{"compound": "monoclinic Mo3O9·H2O", "space_group": "Cm", "method": "HSE06", "computed electronic band gap [eV]": 3.6}
{"compound": "rhombohedral Li3P2", "space_group": "R-3m", "method": "PBEsol", "calculated density [g cm⁻³]": 1.87, "DOS at EF [per eV per atom]": 0.27}
{"compound": "rhombohedral Cd2MgMoO6", "space_group": "R3", "method": "r2SCAN", "calculated density [g cm⁻³]": 5.99, "cohesion energy [eV per atom]": 4.58}
{"compound": "tetragonal Gd2S4Sn", "space_group": "I-42d", "method": "r2SCAN+rVV10", "¹¹⁹Sn quadrupole splitting [mm/s]": 0.63}
{"compound": "cubic Er2MgZr", "space_group": "Fm-3m", "method": "r2SCAN", "mean atomic volume [Å^3/atom]": 27}
{"compound": "monoclinic I4MgSc2Te2", "space_group": "C2/m", "method": "r2SCAN+rVV10", "computed electronic band gap [eV]": 1.4}
{"compound": "cubic Ge3Pa4", "space_group": "I-43d", "method": "r2SCAN", "enthalpy of formation [eV per atom]": -0.4}
{"compound": "tetragonal Cu2Se4TiZn", "space_group": "I-4", "system": "temperature: 300", "method": "Boltzmann equation in PET-MAD, on a structure that the potential relaxed and DFT didn't", "average phonon thermal conductivity at room temperature from Boltzmann transport with an ML potential [W/m-K]": 3.47, "MLIP-BTE lattice thermal conductivity κL in the best-conducting direction at room temperature [W/m-K]": 3.49, "κL along the lowest-κ direction at room temperature (MLIP, BTE) [W/m-K]": 3.46, "max-to-min anisotropy ratio of the phonon thermal conductivity at room temperature from BTE calculations with a machine-learned force field": 1.01, "isotropic average of κl at room temperature in the absence of isotopic disorder (MLFF-based Boltzmann transport calculation) [W/m-K]": 3.50, "average phonon linewidth-to-frequency ratio at room temperature from the Boltzmann transport equation with a machine-learned interatomic potential [%]": 3.1}
{"compound": "monoclinic BiCl4NbO2", "space_group": "Pm", "method": "HSE06", "computed electronic band gap [eV]": 1.0}
{"compound": "KBF4", "space_group": "Cmcm", "method": "r2SCAN+rVV10", "static dielectric constant κ": 4}
{"compound": "orthorhombic CoGeTc6", "space_group": "Pmm2", "method": "a learned potential, which relaxed it where DFT didn't", "volume after relaxation with a machine-learning potential only [Å^3/atom]": 13.63, "energy of formation from structural optimisation using only a machine-learning force field [eV per atom]": -0.034, "distance to the convex hull for the structure optimised solely with a machine-learnt potential [meV atom⁻¹]": 35}
{"compound": "tetragonal Fe2Mn2N", "space_group": "P4/mmm", "method": "r2SCAN", "net spin moment [μB/atom]": 1.0}
{"compound": "PdGeS", "space_group": "P213", "method": "r2SCAN+rVV10", "lowest optic-mode frequency ω_opt,min [1/cm]": 115, "maximum zone-center phonon frequency with LO-TO splitting [1/cm]": 343}
{"compound": "cubic MgPtTe", "space_group": "F-43m", "method": "r2SCAN+rVV10", "calculated density [g cm⁻³]": 9.08, "decomposition energy ΔEd (compound minus competing phases) [meV atom⁻¹]": 77, "cohesion energy [eV per atom]": 4.19, "DOS at EF [per eV per atom]": 0.13}
{"compound": "rhombohedral Ca3O6W", "space_group": "R3", "method": "r2SCAN, of the electrons alone, at long wavelengths", "RI": 1.970, "birefringence Δn": 0.023}
{"compound": "tetragonal Cl4INa", "space_group": "I4/mcm", "method": "r2SCAN+rVV10", "mean atomic volume [Å^3/atom]": 27}
{"compound": "hexagonal NaO2Ta", "space_group": "P63/mmc", "method": "a calculation of effective masses (r2SCAN on HSE06's structure, without spin-orbit coupling)", "lightest principal electron mass [m₀]": 0.76, "electron effective mass in the heaviest direction [m₀]": 1.94, "conduction-band density of states effective mass [m₀]": 4.05, "energy separation to the next conduction band at the CBM [eV]": 0.55, "minimum CB to CB+1 separation ΔE_min around the CBM [eV]": 0.25, "avg. mh* [m₀]": 0.70}
{"compound": "cubic Be4NiTi", "space_group": "F-43m", "method": "r2SCAN", "enthalpy of formation [eV per atom]": -0.3}
{"compound": "monoclinic AsTe", "space_group": "C2/m", "method": "r2SCAN", "mean atomic volume [Å^3/atom]": 34}
{"compound": "orthorhombic B2BeC2", "space_group": "Pbcn", "method": "r2SCAN", "mean atomic volume [Å^3/atom]": 8}
{"compound": "Re3Os4N", "space_group": "P-6m2", "method": "r2SCAN", "mean atomic volume [Å^3/atom]": 13}
{"compound": "cubic Co2SiZn", "space_group": "Fm-3m", "method": "r2SCAN", "net spin moment [μB/atom]": 0.0}
{"compound": "hexagonal In3LuY3Zr", "space_group": "P-6c2", "method": "r2SCAN", "calculated density [g cm⁻³]": 6.65, "cohesion energy [eV per atom]": 4.18, "DOS at EF [per eV per atom]": 0.691}
{"compound": "monoclinic AgAsS2", "space_group": "Cc", "method": "r2SCAN", "net spin moment [μB/atom]": 0.0}